Formula & Space group & Theory & Reflectivity at 450 nm [%] & Reflectivity at 550 nm [%] & Reflectivity at 633 nm [%] & Reflectivity at 650 nm [%] \\
\hline
Sc2RhAl & P4/mmm & r2SCAN & 50 & 53 & 53 & 53 \\